1. InGaAl₃As₅ (indium gallium aluminum arsenide) (Imm2): r2SCAN+SOC volume 23.9 Å^3/atom
2. VPtNi (P-6m2): HISS volume 12.7 Å^3/atom
3. Y4Au3Li (P4/mmm), -1.2% biaxial strain in the (001) plane: vdW-DF-C09 volume 22.1 Å^3/atom
4. CuTlI₄ (copper thallium iodide) (I-4): PBEsol volume 37.9 Å^3/atom
5. Na₂MnSnSe₄ (sodium manganese tin selenide) (I-4): r2SCAN volume 29.2 Å^3/atom
6. Zr-Ir-In compound ZrIr₂In (Fm-3m): PBEsol volume 16.9 Å^3/atom
7. RuPSe (P2₁/c): PBEsol volume 16.0 Å^3/atom
8. Hf₂Ge (hafnium germanide) (I4/mcm), under uniaxial strain of -0.5% in the [110] direction: optB88-vdW volume 19.6 Å^3/atom
9. CsK₂TlCl₄ (cesium potassium thallium chloride) (P2/m): LDA volume 30.9 Å^3/atom
10. AlGaNP (P3m1), pressure: 1.5 GPa: B1WC volume 15.0 Å^3/atom
11. Zn-Pt-In compound ZnPt₂In (Cmcm): r2SCAN volume 16.0 Å^3/atom
12. GaIn₂BSb₄ (Pmm2): r2SCAN volume 28.9 Å^3/atom